Calculated properties

lanthanum digermanide (I4/mmm, #139) / DFT-r2SCAN / cell volume per atom 27.2 Å^3/atom
white tin (tin), +2.4% equibiaxial strain in (001) / DFT-r2SCAN (remark: without LO-TO splitting) / highest optical phonon frequency at Γ 111 1/cm; vs lab value: Sn (β-Sn, I41/amd): highest zone-centre phonon = 126.6 cm⁻¹ (Γ5 mode, zero-pressure value of fit to pressure data, Raman spectroscopy)